{"compound": "MoTiSe4", "space_group": "P-6m2", "method": "r2SCAN+rVV10", "heat of formation [eV atom⁻¹]": -0.95}
{"compound": "Ag2Au3La2Pd4Pt", "space_group": "Pm", "method": "PET-MAD-S 1.6 (machine-learned potential)", "heat of formation [eV atom⁻¹]": -0.61}
{"compound": "VTa2NbC4", "space_group": "Pmmm", "method": "PET-OMAD-S (machine-learned potential)", "heat of formation [eV atom⁻¹]": -0.60}
{"compound": "ZrMo2CN2", "space_group": "Imm2", "method": "SOGGA", "heat of formation [eV atom⁻¹]": -0.71}
{"compound": "P2RuW", "space_group": "P6_3/mmc", "method": "DFT (PBEsol)", "heat of formation [eV atom⁻¹]": -0.48}
{"compound": "GaY2", "space_group": "I4/mcm", "method": "MACE-MPA-0 (machine-learned potential)", "heat of formation [eV atom⁻¹]": -0.46}
{"compound": "As3Ga5InSb3", "space_group": "P3m1", "method": "DFT (PBEsol)", "heat of formation [eV atom⁻¹]": -0.16}
{"compound": "CaYRh2", "space_group": "P4/mmm", "method": "DFT (PBEsol)", "heat of formation [eV atom⁻¹]": -0.55}
{"compound": "TaNO", "space_group": "C2/m", "method": "MACE-MPA-0 (machine-learned potential)", "heat of formation [eV atom⁻¹]": -2.04}
{"compound": "As2BaCu", "space_group": "R-3m", "method": "DFT (PBEsol)", "heat of formation [eV atom⁻¹]": -0.41}
{"compound": "Ba3Se5Si", "space_group": "I4/mcm", "method": "DFT (PBEsol)", "heat of formation [eV atom⁻¹]": -1.59}
{"compound": "AsBa4Bi3InTl3", "space_group": "Cm", "method": "MACE-MPA-0+D3(BJ) (machine-learned potential)", "heat of formation [eV atom⁻¹]": -0.59}
{"compound": "C5NbSi4", "space_group": "I-4m2", "method": "DFT-LDA", "remark": "doubtful: it includes the strain energy of another functional's geometry", "heat of formation [eV atom⁻¹]": -0.05}
{"compound": "Ga3Hf2Ir3Mg3Ti", "space_group": "Imm2", "method": "DFT (PBEsol)", "heat of formation [eV atom⁻¹]": -0.55}
{"compound": "CaScSe2", "space_group": "P4/mmm", "method": "RPA@r2SCAN", "heat of formation [eV atom⁻¹]": -1.92}
{"compound": "Cr2InGaO8", "space_group": "Imm2", "method": "rVV10", "remark": "doubtful: it includes the strain energy of another functional's geometry", "heat of formation [eV atom⁻¹]": -1.71}